Computed values

[r²SCAN with spin–orbit coupling] RbAuI3 [C2/m], holes (remark: The undoped crystal's own electrons and holes change the coefficient by 10 μV/K or more up to 10¹⁹ per cm³ at 600 K and up to 10²⁰ at 900 K, and the second set's often at heavier doping and lower temperature too. Those values, of which some even have their sign reversed, hang on the gap, and on giving electrons and holes the same relaxation time. r2SCAN usually makes a gap too narrow. HSE06 gives these bands a gap of 0.79 eV): thermopower at 900 K for a doping level of 1e+18 cm⁻³ = -182 uV/K, thermopower at 900 K for a doping level of 1e+19 cm⁻³ = 3 uV/K, thermopower at 900 K for a doping level of 1e+20 cm⁻³ = 267 uV/K, thermopower at 900 K for a doping level of 1e+21 cm⁻³ = 99 uV/K
[PBEsol with spin–orbit coupling] BaPt [P63/mmc]: resistivity ρ at 300 K = 39 uOhm cm